First-principles data

r2SCAN meta-GGA gives the (0001) facet of B1 La2 Pd6 in R-3m (5.1 Å thick film) an E_surf of 0.94 J/m2. PET-OMat-S (machine-learned potential) gives neutral Sb_P in La2 Ni2 P1 Sb1 in P-6m2 (24-atom host supercell, chemical potentials taken from the elemental phases) a ΔEf of 0.84 eV.